Within HSE, an isolated sheet of YSb<sub>3</sub>Te<sub>6</sub> (remark: doubtful) is found to have an electron affinity of 4.32 eV. Within HSEsol, an isolated sheet of HfZrSe<sub>4</sub> (uniaxially strained in-plane by -1.2%, normal to a shortest lattice vector) is found to have an electron affinity of 5.05 eV. A sheet of WMoS4 was studied in GGA-PBE, where its electron affinity equals 4.08 eV. An isolated sheet of W<sub>2</sub>S<sub>3</sub>Se (uniaxial strain ε<sub>xx</sub> = +1.5%, x ∥ shortest lattice vector) was studied in r²SCAN (remark: doubtful), where its electron affinity equals 3.63 eV. An isolated sheet of HfSSe was studied in HSE06@PBE, where its electron affinity equals 4.63 eV. Within PBE+D4, an isolated sheet of Bi<sub>2</sub>Te<sub>3</sub> is found to have an electron affinity of 4.31 eV. Within GGA-PBEsol, a sheet of Cr2F3Cl3 (+1.6% uniaxial strain in its plane, at right angles to a shortest lattice vector) (remark: doubtful) is found to have an electron affinity of 4.80 eV. Within HSE06@PBE, an isolated sheet of PbCl<sub>2</sub> is found to have an electron affinity of 4.05 eV. An isolated sheet of TlI (+3% in-plane biaxial strain) was studied in GGA-PBEsol, where its electron affinity equals 2.75 eV. A sheet of GeS (+2.4% uniaxial strain in its plane, at right angles to a shortest lattice vector, other dimensions held) was studied in LDA, where its electron affinity equals 3.57 eV. Within PW91, a sheet of Sb2SeTe2 is found to have an electron affinity of 4.46 eV. Within HSEsol, an isolated sheet of Al<sub>2</sub>SeS (with the lattice vectors of Ga<sub>2</sub>SeS) is found to have an electron affinity of 3.86 eV. Within HSE, an isolated sheet of WS<sub>2</sub> is found to have an electron affinity of 3.61 eV. An isolated sheet of BiSb<sub>5</sub>Se<sub>3</sub>Te<sub>6</sub> was studied in GGA-PBE, where its electron affinity equals 4.31 eV. Within GGA-PBEsol, an isolated sheet of WSeTe (uniaxial strain ε<sub>xx</sub> = +0.5%, x ∥ shortest lattice vector) is found to have an electron affinity of 3.44 eV. Within LDA, an isolated sheet of ZnPb<sub>2</sub>O<sub>3</sub> (with the lattice vectors of ZnSn<sub>2</sub>O<sub>3</sub>) is found to have an electron affinity of 2.17 eV.